Computed values

Rh4Bi4SeS3 (R3) was studied in PET-OMat-S+D3(BJ) (machine-learned potential), where its E_form equals -0.47 eV atom⁻¹.
Within HSE06, ZrV2TaN4 (P2/m) (remark: doubtful: it includes the strain energy of another functional's geometry) is found to have an E_form of -1.38 eV atom⁻¹.
Au4Ag2ZnCd (I4/mmm) was studied in r2SCAN, where its E_form equals -0.13 eV atom⁻¹.
Within r2SCAN+SOC, Zn2Cu3Ge (R-3m) is found to have an E_form of 0.05 eV atom⁻¹.